DFT results

a-HfO2 with 6.7 F/nm², reaction Ru(tmm)(CO)3 → Ru(tmm)(CO)2* + CO (Ru(tmm)(CO)3 = tricarbonyl(trimethylenemethane)ruthenium) at a full inhibitor layer of butanethiol (bound by BuSH + F* → C4H9S* + HF; 4.2 per nm²), less one molecule per cell,, 1.19 nm² cell, gas at 10 Pa; transition-state theory on HSE06-D3(BJ)//r2SCAN+rVV10 (remark: not checked against measurements; one patch of a glass that a learned potential made; the slab has a lower form; with estimated vibrations); base-10 logarithm of the per-site net rate in s⁻¹ at 150 °C, assuming no competing reactions: -15.1; base-10 logarithm of the per-site net rate in s⁻¹ at 250 °C, assuming no competing reactions: -12.4; base-10 logarithm of the per-site net rate in s⁻¹ at 350 °C, assuming no competing reactions: -10.5